Computed values

With PBE+D3(BJ), we obtain for In4GaSb4P (space group Imm2) (remark: doubtful: it includes the strain energy of another functional's geometry) a mixing energy relative to In$_{4}$GaP$_{5}$ and In$_{4}$GaSb$_{5}$ in the Imm2 structure of 35.37 meV atom⁻¹.